Computed values

ZnCdO2 (No. 123)
functional: PBE+D3(BJ)
remark: doubtful
density of states within about 0.4 eV of the Fermi level: 0.043 states/eV per atom

ZrSe2 (zirconium diselenide), isolated sheet
functional: DFT (PBE)
calculated band gap: 0.5 eV